Calculated properties

Hf2CrFe3 in No. 166
functional: DFT (r2SCAN)
C11: 274 GPa
C12: 96.5 GPa
C13: 83.2 GPa
C33: 235 GPa
C44: 67.0 GPa
C14: 5.7 GPa

YMgZn11 in No. 12
functional: DFT (r2SCAN)
C46: -0.7 GPa

Mg3Rh2Pt in No. 164
functional: DFT (r2SCAN)
C11: 233 GPa
C12: 88.0 GPa
C13: 76.5 GPa
C33: 245 GPa
C44: 61.5 GPa
C14: -15.9 GPa

C5H9N9O2S in No. 2
functional: r²SCAN+rVV10
C11: 22.8 GPa
C12: 17.9 GPa
C13: 13.1 GPa
C22: 34.7 GPa
C23: 12.4 GPa
C33: 37.3 GPa

CaPdAl5 in No. 123
functional: DFT (r2SCAN)
C11: 181 GPa
C12: 22.6 GPa
C13: 42.8 GPa
C33: 167 GPa
C44: 61.5 GPa
C66: 43.4 GPa

chromium tantalate (CrTaO4) in No. 65
functional: r²SCAN+U
C44: 107 GPa
C55: 142 GPa
C66: 43.9 GPa

C3H5NO3 in No. 14
functional: r²SCAN+rVV10
C44: 10.6 GPa
C55: 4.3 GPa
C66: 6.6 GPa
C15: -0.4 GPa
C25: 0.6 GPa
C35: -0.2 GPa

ordered Sc0.125Al0.875N in No. 8
functional: DFT (r2SCAN)
C44: 109 GPa
C55: 109 GPa
C66: 110 GPa
C15: -1.8 GPa
C25: 4.1 GPa
C35: -0.3 GPa

TbCuS2 in No. 14
functional: DFT (r2SCAN)
C11: 124 GPa
C12: 60.0 GPa
C13: 60.4 GPa
C22: 180 GPa
C23: 57.7 GPa
C33: 141 GPa

Sc6C2O in No. 12
functional: DFT (r2SCAN)
C11: 137 GPa
C12: 57.1 GPa
C13: 76.4 GPa
C22: 221 GPa
C23: 34.6 GPa
C33: 168 GPa

Pd2CuZn9 in P-1
functional: DFT (r2SCAN)
C11: 172 GPa
C12: 82.3 GPa
C13: 85.5 GPa
C22: 153 GPa
C23: 110 GPa
C33: 159 GPa

monoclinic gallium(III) sulfide
functional: DFT (r2SCAN)
C46: -10.7 GPa

SrMg3Al2 in No. 12
functional: DFT (r2SCAN)
C44: 27.9 GPa
C55: 27.5 GPa
C66: 35.6 GPa
C15: -9.6 GPa
C25: 2.9 GPa
C35: 0.3 GPa

Ni3Cu4 in No. 139
functional: DFT (r2SCAN)
C11: 311 GPa
C12: 90.8 GPa
C13: 161 GPa
C33: 235 GPa
C44: 110 GPa
C66: 42.9 GPa

SrMg2Ag2 in No. 139
functional: DFT (r2SCAN)
C11: 53.5 GPa
C12: 36.1 GPa
C13: 36.3 GPa
C33: 68.9 GPa
C44: 19.4 GPa
C66: 18.3 GPa

MnInTiSe3 in No. 11
functional: DFT (r2SCAN)
C46: -0.5 GPa